tetragonal Ca5Ga2Si (space group I4/mcm) by DFT (r2SCAN) → electric field gradient V_zz at Ga -6.97 ×10²¹ V/m², asymmetry parameter η of the Ga EFG tensor 0.31, Ga quadrupolar coupling magnitude 28.8 MHz, max. NQR freq. (Ga) 14.6 MHz, electric field gradient V_zz at Si 0.07 ×10²¹ V/m², asymmetry parameter η of the Si EFG tensor 0.00
monoclinic GeNi6Pt2 (space group C2/m) by DFT (r2SCAN) → electric field gradient V_zz at Pt 4.97 ×10²¹ V/m², asymmetry parameter η of the Pt EFG tensor 0.92